Computed values

compound	space group	case	theory	remark	result
AlGaTc<sub>2</sub>GeSi	P4mm	(1 1 0) surface plane	r2SCAN meta-GGA	-	workfunction 4.27 eV
Sn<sub>3</sub>Te<sub>2</sub>Se	Pnma	(1 0 0) surface plane	r2SCAN meta-GGA	-	ionisation energy 4.49 eV
Sn<sub>4</sub>Ir<sub>4</sub>Ta<sub>3</sub>Hf	P-43m	-	r2SCAN meta-GGA	-	ω<sub>log</sub> (r2SCAN) 14.8 meV; λ<sub>L</sub> (clean limit, r2SCAN) 110 nm; clean-limit coherence length (r2SCAN) 431 nm; twice the first moment of the Eliashberg function α²F(ω) 133 meV²
Co<sub>2</sub>ZnSe<sub>4</sub>	C2/m	(1 1 -4) surface plane, non-spin-polarized	r²SCAN+rVV10	-	workfunction 5.24 eV
TiOs<sub>2</sub>Si	Fm-3m	-	Meep, on r²SCAN	-	WGP ER (λ = 365 nm) 50.5 dB; wire-grid transmission for the passed polarisation at 365 nm 54 %
HgB<sub>2</sub>Se<sub>2</sub>	P-3m1	-	r²SCAN+rVV10	-	rigidity modulus 26 GPa; tensile modulus 66 GPa
Cd<sub>2</sub>Cs<sub>2</sub>Te<sub>3</sub>	C2/c	-	r²SCAN+rVV10	-	magnetic moment 0.00 Bohr magnetons per atom
LiBaIr	P-6m2	-	r2SCAN meta-GGA	-	D<sub>calc</sub> 7.93 g/cm^3; signed distance to the hull of all other phases (positive above) 300 meV per atom; crystal binding energy relative to isolated atoms 3.56 eV per atom; DOS at the Fermi level 0.07 per eV per atom
Hf<sub>4</sub>SrBa<sub>3</sub>O<sub>12</sub>	Im-3m	-	r2SCAN meta-GGA	-	electronic contribution to the dielectric constant 4.27; lowest zone-center optical phonon frequency -37 cm-1; frequency of the highest optical mode at the Γ point (LO–TO splitting included) 800 cm-1
ZnMgGe<sub>2</sub>As<sub>4</sub>	P222<sub>1</sub>	-	DD-RSH-CAM with spin-orbit coupling	-	offset of the lowest direct gap above the band gap calculated with DD-RSH-CAM 0.00 eV
AgSi<sub>2</sub>As<sub>3</sub>	Cc	(1 3 -3) surface plane	r²SCAN+rVV10	-	specific surface energy 0.70 J/m^2
La3Ag	P4/mmm	-	r2SCAN meta-GGA	the magnetic order is undecided	magnetic moment 0.22 Bohr magnetons per atom